First-principles data

Task: estimate the r2SCAN result for an In atom (neighbours O at 2.02, 2.11, 2.13, 2.15 and 2.18 Å; nearest metal In at 3.10 Å; 4.56 Å from the defect) at interstitial H (charge 0; as H on metal; nearest metals Zn at 1.7 Å, Zn at 2.3 Å, Zn at 2.9 Å, Ga at 3.1 Å and In at 3.4 Å) in a-InGaZnO4 (low density, 5.24 g/cc) (remark: a learned potential made the glass; this form is never the stable one in HSE06).
Answer: integrated s spin density within the atom's PAW sphere 0.001 electrons, p component of the local spin magnetization in the PAW sphere 0.003 electrons and d spin density integrated over the atom's PAW sphere 0.002 electrons

Q: What does r²SCAN+rVV10 give for the reaction O-Sn(NMe2)3* + O3 → O-Sn(NMe2)2(NMeCH2-OOOH)* (oxidant's insertion; following O-H* + Sn(NMe2)4 → O-Sn(NMe2)3* + HNMe2; the grafted Sn is bonded to one O of the surface) on SiO2(101) surface (α-cristobalite) bearing 4.9 OH/nm² as single silanols (slab model with a 1.63 nm² lateral cell) (remark: not checked against measurements; an electron probably moves on adsorption; the surface has already gained unpaired spins)?
A: The ΔE_ads before reaction (negative if bound) is -1.39 eV.